SrMgCu10 in Pmmm by DFT-r2SCAN -> magnitude of the Mg quadrupole coupling constant 8.32 MHz, highest Mg NQR frequency 2.49 MHz
HfTaFe2 in P4/mmm by DFT-r2SCAN -> magnitude of the Ta quadrupole coupling constant 78.5 MHz, highest Ta NQR frequency 16.8 MHz, principal component of the electric field gradient at the iron site 0.64 ×10²¹ V/m², asymmetry parameter of the electric field gradient at Fe 0.96
Bi₃BrSr₅ in #193 by r2SCAN+rVV10 -> magnitude of the Br quadrupole coupling constant 14.3 MHz, highest Br NQR frequency 7.13 MHz
Al₂Au₈Mn in #2 by DFT-r2SCAN -> magnitude of the Al quadrupole coupling constant 3.03 MHz, highest Al NQR frequency 0.832 MHz
LaO₈P₂Sc in #164 by DFT-r2SCAN -> magnitude of the Sc quadrupole coupling constant 16.4 MHz, highest Sc NQR frequency 3.52 MHz, principal component of the electric field gradient at the phosphorus site -1.77 ×10²¹ V/m², asymmetry parameter of the electric field gradient at P 0.00
CoCr₂Ir in #139 by DFT-r2SCAN -> magnitude of the Co quadrupole coupling constant 42.8 MHz, highest Co NQR frequency 8.80 MHz
Cs₃HfLa₃S₈ in #166 by r2SCAN+rVV10 -> magnitude of the La quadrupole coupling constant 49.1 MHz, highest La NQR frequency 10.5 MHz, principal component of the electric field gradient at the hafnium site 3.08 ×10²¹ V/m², asymmetry parameter of the electric field gradient at Hf 0.00, magnitude of the Hf quadrupole coupling constant 251 MHz, highest Hf NQR frequency 53.8 MHz
Br₈Sn₂TlV in #2 by r2SCAN+U+rVV10 -> magnitude of the V quadrupole coupling constant 8.02 MHz, highest V NQR frequency 1.71 MHz
AlHf₃Pd₄ in #123 by DFT-r2SCAN -> magnitude of the Al quadrupole coupling constant 5.59 MHz, highest Al NQR frequency 1.68 MHz
Nb10Ga6N in P-31m by DFT-r2SCAN -> magnitude of the N quadrupole coupling constant 0.064 MHz, highest N NQR frequency 0.048 MHz
η-NNi₂Ti₄ by DFT-r2SCAN -> magnitude of the N quadrupole coupling constant 0.162 MHz, highest N NQR frequency 0.121 MHz
F₆FeLiSr in #14 by r2SCAN+U -> magnitude of the Sr quadrupole coupling constant 13.8 MHz, highest Sr NQR frequency 2.30 MHz, principal component of the electric field gradient at the iron site 0.99 ×10²¹ V/m², asymmetry parameter of the electric field gradient at Fe 0.85
RhTaTi in #12 by DFT-r2SCAN -> magnitude of the Ta quadrupole coupling constant 719 MHz, highest Ta NQR frequency 154 MHz
NaBC₆H₃F₅ in #4 by r2SCAN+rVV10 -> magnitude of the B quadrupole coupling constant 0.216 MHz, highest B NQR frequency 0.115 MHz
Cu₂GaZr₂ in #71 by DFT-r2SCAN -> magnitude of the Cu quadrupole coupling constant 11.5 MHz, highest Cu NQR frequency 5.92 MHz, principal component of the electric field gradient at the gallium site 2.33 ×10²¹ V/m², asymmetry parameter of the electric field gradient at Ga 0.20, magnitude of the Ga quadrupole coupling constant 9.65 MHz, highest Ga NQR frequency 4.86 MHz
C₆H₅ClN₂O in #14 by r2SCAN+rVV10 -> magnitude of the Cl quadrupole coupling constant 69.2 MHz, highest Cl NQR frequency 34.8 MHz